Computed values

Mg4ZnO5 (R-3m), +0.8% biaxial strain in the (0001) plane by DFT (PBEsol) => energy difference ΔE with respect to the unstrained lattice 1.250 meV per atom, ⟨σ_∥⟩ (tension positive) 2.953 GPa